With harmonic transition-state theory on rev-vdW-DF2, we obtain for the reaction Rh(C2H4)2(acac)* → Rh(C2H4)(acac)* + C2H4* on Rh(111) precovered with 15.9 Zn per nm² (1.57 nm² cell, acac: acetylacetonate) (remark: this method missed its lab check on clean surfaces' barriers; may be too fast, as any rise to the separated fragments isn't counted) a log10 kf(200 °C) in s⁻¹ of 7.1, a log10 kf(300 °C) in s⁻¹ of 8.4, a log10 kf(400 °C) in s⁻¹ of 9.3 and a log10 of the reactive sticking coefficient at 300 °C of -3.0.
With r2SCAN+rVV10, we obtain for the etch step (*O)SiCl3 + HCl(g) + H2O(g) → *OH + H2O(g) + SiCl4(g) (HCl breaking the last Si-O back bond, with H2O as the proton's relay; once the site has reacted with 2 HCl) on low-cristobalite SiO2(101) surface with 4.9 Cl per 100 Å² (1.63 nm² supercell) a ZPE(TS) − ZPE(adsorbed reactant) of 0.05 eV, a vibrational zero-point correction to the saddle-point energy relative to the infinitely separated reactants of 0.21 eV, a ZPVE correction to ΔE_coads of the two molecules in the pre-reaction state of 0.16 eV and a vibrational zero-point energy of the separated products relative to that of the separated reactants of 0.12 eV.
With PBE0-D3(BJ)//ωB97X-D3(BJ), we obtain for the gas-phase dissociative ionization e⁻ + Co(MeCp)(C4H6) → Co(C4H6)⁺ + MeCp + 2 e⁻ (ligand: butadiene) (remark: not checked against measurements) a thermochemical onset at 0 K of 10.02 eV.
Calculations on an O atom (bonded to 1 In and 3 Zn; 3.33 Å from the defect) at an O vacancy (charge 0; the missing O was bonded to 4 Zn; nearest metals Zn at 1.4 Å, Zn at 1.6 Å, Zn at 1.7 Å, Zn at 2.3 Å and Zn at 3.1 Å) in amorphous In-Zn oxide (In:Zn = 1:2) with HSE06 on r2SCAN geometries (remark: such values missed their lab check; a learned potential made the glass) yield a C_Q (e²qQ/h) of ¹⁷O of -1.61 MHz.